Calculated properties

According to PBEsol, HfO6Sr2Zr (No. 124) has an electron effective mass of 0.67 electron masses.
At the r2SCAN level, BaHf2O6Sr (No. 123) (+2% [010] uniaxial strain, lateral dimensions fixed) shows an electron effective mass of 0.49 electron masses.
According to vdW-DF2, a sheet of SnO2 (-1% uniaxial strain in its plane, at right angles to a shortest lattice vector) has an electron effective mass of 0.35 electron masses.
According to PBEsol, Al2LaO6Y (No. 121) has an electron effective mass of 0.63 electron masses.
At the PBEsol level, FeGaLa2O6 (No. 148) (remark: doubtful) shows an electron effective mass of 3.55 electron masses.
At the LDA level, Cd2SeTe4Zn3 (No. 160) shows an electron effective mass of 0.06 electron masses.
According to PBE, ordered Hf0.75Zr0.25O2 (No. 25) (biaxially strained by -0.8% in the (100) plane) has an electron effective mass of 0.84 electron masses.
According to revPBE, NbO10TaV2 (No. 6) (under uniaxial strain of +2% in the [010] direction) has an electron effective mass of 2.41 electron masses.
At the GFN1-xTB (tight binding) level, AlB3N4 (No. 44) (pressurized to 4 GPa) shows an electron effective mass of 0.67 electron masses.
According to PBE+D3(BJ), AsSb3Se2Te4 (No. 6) (remark: doubtful: the gap is so narrow that the bands may be inverted) has an electron effective mass of 0.17 electron masses.
At the PBEsol level, MnN2O6 (No. 205) (remark: doubtful) shows an electron effective mass of 2.10 electron masses.
According to MS2, Ga2CS (R3m) has an electron effective mass of 0.32 electron masses.
According to PBE, C6Si5Ti (No. 156) has an electron effective mass of 0.53 electron masses.
According to PBEsol, tetragonal InTe2Tl (No. 140) (under +4.5% shear between [100] and [001]) has an electron effective mass of 0.17 electron masses.
At the PBE level, Al4PAs3 (Amm2) (on the lattice of Ga4PAs3) shows an electron effective mass of 0.31 electron masses.
According to PBE, O6SnSrTi2 (No. 38) has an electron effective mass of 0.80 electron masses.